With r2SCAN meta-GGA, we obtain for a Si vacancy near the interface of SiO2 on the polar faces of 4H-SiC (model 4) (3.8 Å into the 4H-SiC from interface 2, the C face, (000-1), of 4H-SiC against SiO2, at a site bonded to 4 C) (remark: one site in one model; a metastable level in HSE06; the defect moves or rebonds away from this site; the same calculation in HSE06 missed its lab check) a (+1/-1) charge transition level above the VBM of 4H-SiC of 1.42 eV.